crystal & space group & system & functional & remark & result \\
\hline
monoclinic Al2Te5 & C2/m & atomically thin sheet, 3-layer & LDA & - & calculated electronic band gap 0.98 eV \\
(100)-oriented orthorhombic Ag2SnS2Se surface & Cmc21 & 6.1 Å thick film & vdW-DF3-opt1 & - & electron affinity 4.33 eV \\
Cs2GeBr6 & Fm-3m & (110) surface, 15.1 Å film & r²SCAN+SOC & doubtful: it includes the strain energy of another functional's geometry & specific surface energy 0.11 J m-2 \\
TiRh2 & Pnma & (001) surface, 15.6 Å film & HSE & - & vacuum work function 4.41 eV \\